- Si(100)-(2×1), with one H on each dimer atom, etch step H(g) → H (on the site's own Si), with the surface's Ge-Si parted (the first reaction of H• near the Si-Ge dimer bond of (*Ge)2(*GeH)SiH; Ge in place of three of the site's Si neighbours), 1.18 nm² cell: r²SCAN+rVV10 zero-point vibrational energy correction to the reaction energy, separated reactants to product 0.20 eV